1. titanium aluminum carbide Ti$_{2}$AlC [P6$_{3}$/mmc], N trapped at a vacancy of Al, N adjacent to 2 Al and 2 Ti: RPBE on rescaled r2SCAN geometries (remark: not checked against measurements) interstitial N–vacancy binding energy without zero-point correction (positive = attractive) 0.17 eV, vacancy trap binding energy for the nitrogen interstitial (attraction positive, r2SCAN ZPVE included) 0.19 eV
2. WC [P-6m2], N trapped at a vacancy of C, N next to 6 W and 2 C: PBEsol on rescaled r2SCAN geometries (remark: not checked against measurements) interstitial N–vacancy binding energy without zero-point correction (positive = attractive) 7.60 eV, vacancy trap binding energy for the nitrogen interstitial (attraction positive, r2SCAN ZPVE included) 7.67 eV
3. TaSi2 [P6222], N trapped at a vacancy of Si, N next to 1 Si and 2 Ta: PBEsol on rescaled r2SCAN geometries (remark: not checked against measurements) interstitial N–vacancy binding energy without zero-point correction (positive = attractive) 1.33 eV, vacancy trap binding energy for the nitrogen interstitial (attraction positive, r2SCAN ZPVE included) 1.35 eV
4. NbAl3 [I4/mmm], N trapped at a vacancy of Nb, N next to 5 Al: PBEsol on rescaled r2SCAN geometries (remark: not checked against measurements) interstitial N–vacancy binding energy without zero-point correction (positive = attractive) 1.20 eV, vacancy trap binding energy for the nitrogen interstitial (attraction positive, r2SCAN ZPVE included) 1.20 eV